Calculated properties

an O vacancy with added 2 H near the interface of SiO2 on the polar faces of 4H-SiC (model 3) (0.8 Å from interface 1 on the amorphous SiO2 side, Si-face (0001) 4H-SiC/SiO2 interface) was studied in DFT-r2SCAN (remark: one site in one model; this method missed its lab check), where its d(Si-H), q = 0 equals 1.458 angstrom, its harmonic Si–H stretching wavenumber in charge state 0 equals 2360 cm^-1, its anharmonic Si–H stretching frequency, charge state 0 equals 2298 cm^-1, its harmonic vibrational frequency of the Si-D stretch, charge 0 equals 1698 cm^-1 and its anharmonic Si-D stretch wavenumber at charge state 0 equals 1666 cm^-1.

Within DFT-r2SCAN, the N_Si–H complex near the Si(001)/Si4O5N2 interface (depth in Si = 7.3 Å, relative to interface 1) (remark: one site in one model; the passivant doesn't stay bonded at the defect; this method missed its lab check) is found to have a d(Si-H), q = 0 of 1.473 angstrom, a harmonic Si–H stretching wavenumber in charge state 0 of 2259 cm^-1, an anharmonic Si–H stretching frequency, charge state 0 of 2166 cm^-1, a harmonic vibrational frequency of the Si-D stretch, charge 0 of 1625 cm^-1 and an anharmonic Si-D stretch wavenumber at charge state 0 of 1578 cm^-1.